Formula	Symmetry	Case	Method	Remark	Result
greenockite (cadmium sulphide)	-	interstitial copper	DD-RSH-CAM	a lower state may be missing; this method missed its lab check on levels	zero phonon line (electron capture at charge +2) 2.45 eV; relaxation energy (electron capture at charge +2) 0.47 eV; mean phonon energy (electron capture at charge +2) 26 meV; lower bound on the Huang Rhys factor (electron capture at charge +2) 18.3; classical barrier to nonradiative capture (electron capture at charge +2) 2.07 eV; emission peak if radiative (electron capture at charge +2) 1.98 eV
CuAu-ordered GaAlAs2	P-4m2	Ti on Al's site, an ordered alloy	DD-RSH-CAM	this method missed its lab check on levels	zero phonon line (hole capture at charge -1) 1.42 eV; relaxation energy (hole capture at charge -1) 0.13 eV; mean phonon energy (hole capture at charge -1) 31 meV; lower bound on the Huang Rhys factor (hole capture at charge -1) 4.2; classical barrier to nonradiative capture (hole capture at charge -1) 3.23 eV; emission peak if radiative (hole capture at charge -1) 1.29 eV
GaAl7N8	Cm	interstitial Fe, an ordered alloy	r2SCAN with HSE06 band edges	a lower state may be missing	zero phonon line (hole capture at charge 0) 3.60 eV; relaxation energy (hole capture at charge 0) 1.14 eV; emission width at 300 K (hole capture at charge 0) 0.68 eV
3C-silicon carbide	-	potassium at the silicon position	DFT-HSE06	-	zero phonon line (hole capture at charge 0) 1.38 eV; relaxation energy (hole capture at charge 0) 0.17 eV; emission peak if radiative (hole capture at charge 0) 1.21 eV; emission width at 300 K (hole capture at charge 0) 0.22 eV
zinc-blende ZnTe	-	interstitial aluminum	r2SCAN+rVV10 with HSE06 band edges	a lower state may be missing; the guest may have taken a host atom's site	zero phonon line (electron capture at charge +2) 1.75 eV; relaxation energy (electron capture at charge +2) 0.29 eV; mean phonon energy (electron capture at charge +2) 23 meV; lower bound on the Huang Rhys factor (electron capture at charge +2) 12.4; classical barrier to nonradiative capture (electron capture at charge +2) 1.87 eV; emission width at 300 K (electron capture at charge +2) 0.30 eV
monoclinic hafnia	-	sodium at the hafnium position	r2SCAN with HSE06 band edges + a polaron self-interaction correction	a charge may not be stable	zero phonon line (electron capture at charge -2) 4.03 eV; relaxation energy (electron capture at charge -2) 1.40 eV; mean phonon energy (electron capture at charge -2) 58 meV; lower bound on the Huang Rhys factor (electron capture at charge -2) 24.1; classical barrier to nonradiative capture (electron capture at charge -2) 1.24 eV; emission width at 300 K (electron capture at charge -2) 0.75 eV
ordered InAs0.25P0.75	P-43m, no. 215	hydrogen at the phosphorus position, chemically ordered alloy	r2SCAN+rVV10 with HSE06 band edges	-	zero phonon line (hole capture at charge +1) 0.67 eV; relaxation energy (hole capture at charge +1) 0.75 eV; mean phonon energy (hole capture at charge +1) 16 meV; lower bound on the Huang Rhys factor (hole capture at charge +1) 47.1; classical barrier to nonradiative capture (hole capture at charge +1) 0.00 eV
h-boron nitride	P63/mmc, no. 194	indium at the boron position	r2SCAN+rVV10 with HSE06 band edges	a charge may not be stable	zero phonon line (hole capture at charge -1) 3.96 eV; relaxation energy (hole capture at charge -1) 1.01 eV; mean phonon energy (hole capture at charge -1) 63 meV; classical barrier to nonradiative capture (hole capture at charge -1) 2.15 eV; emission width at 300 K (hole capture at charge -1) 0.65 eV